Calculated properties

According to ωB97X-D3(BJ), the reactant adduct in the vapor-phase protolysis step Ga(C2H5)3 + PH3 → Ga(C2H5)2(PH2) + C2H6 (2S+1 = 1) has a r_Ga–C (bond cleaved in the reaction) of 1.99 Å, a Mayer bond order of the reaction's scissile Ga–C bond of 0.99, a r_H–P (bond cleaved in the reaction) of 1.41 Å, a Mayer bond order of the reaction's scissile H–P bond of 0.97, a distance between the Ga and P atoms that become bonded in the reaction of 2.59 Å and a Ga-P Mayer bond order (bond formed by the reaction) of 0.35.